Computed values

PBEsol predicts that the neutral Mo vacancy in ZrMoO4 (Cmmm, #65) (24 atoms/cell) has a density of states within about 0.4 eV of the Fermi energy of 0.249 states/eV per atom, a spin polarization ratio near the Fermi energy of 51.07 %, a net spin magnetic moment per cell of 1.993 μB and a highest spin moment of any atom of 0.963 μB.
HSE06 gives a sheet of CoSBr (C2/m) (1 layer) an ionisation energy of 6.75 eV.
r2SCAN predicts that Ru3Al2B2 (Cmmm, #65) has a unit-cell parameter a of 3.026 angstrom, a b of 17.62 angstrom and a lattice parameter c of 2.922 angstrom.
PBEsol gives N substituting for O (4-fold site) in NaUO3 (Pnma) (1 in 24) a unit-cell parameter a of 5.886 angstrom, a b of 8.233 angstrom, a lattice parameter c of 5.764 angstrom, a mean distance between the dopant and its 4 nearest neighbours of 2.320 angstrom and a relative change in mean atomic volume of -0.223 %.
r2SCAN gives neutral antisite Sc on the Y sublattice (site 1 of 2) in Y2ScAlN4 (I-4, #82) (vs. pure elements, 40 atoms/cell) a ΔE_f of -0.30 eV.
BEEF-vdW gives the neutral Ga vacancy (site 4 of 5) in ordered BaIn0.5Ga3.5 (P-4m2, #115) (vs. pure elements, 30 atoms/cell) (remark: doubtful: it includes the strain energy of another functional's geometry) a ΔE_f of 1.03 eV.
HSE06 gives a substitutional Pb impurity at the Sb site in CsCaSbCl6 (P312, #149) (16.7% Pb substitution) (remark: doubtful: the k-mesh, or the interpolation on it, may be too coarse) a calculated width of the largest electronic gap close to E_F of 4.042 eV and a calculated gap between the highest occupied and lowest unoccupied levels of 0.091 eV.
HSE06 gives a neutral Ga-on-Al antisite (site 2 of 2) in Ga3AlAs4 (R3m) (48-atom cell) a calculated width of the largest electronic gap close to E_F of 1.532 eV and a calculated gap between the highest occupied and lowest unoccupied levels of 1.532 eV. When Ga0.75Al0.25As (alloy, F-43m) is measured, the band gap is 1.81 eV (film, 300 K, direct, reflectivity).
mBEEF predicts that CsCl-type LaTl (Pm-3m) (remark: doubtful: it includes the strain energy of another functional's geometry) has a formation enthalpy of -0.58 eV atom⁻¹.
PBEsol predicts that neutral antisite Ti on the Ge sublattice in Ti5GeSi2 (Ama2, #40) (vs. pure elements, 32 atoms/cell) has a ΔE_f of 3.03 eV.
r2SCAN gives MnFeCoNi (100) (I-4m2, #119) (6.9 Å thick layer) a magnetic moment of 2.26 Bohr magnetons per atom.
r2SCAN gives Mo2Ru3Ni (11-20) (P3m1, #156) (6.8 Å thick layer) a nearest-neighbor distance averaged over all atoms of 2.520 angstrom, a slab thickness between the outermost nuclei of 5.412 angstrom and a minimum interatomic distance of 2.340 angstrom.